{"formula": "Co3 Ni1", "sg": "Pm-3n", "xc": "r2SCAN", "volume [Å³/atom]": 11}
{"formula": "Zr2IrSn", "sg": "P21/m", "xc": "r2SCAN", "volume [Å³/atom]": 22}
{"formula": "C2 Nb1 Ta1", "sg": "P6_3/mmc", "xc": "r2SCAN", "volume [Å³/atom]": 11}
{"formula": "Zn2SnAs2Po", "sg": "P3m1", "xc": "r2SCAN+rVV10", "volume [Å³/atom]": 27}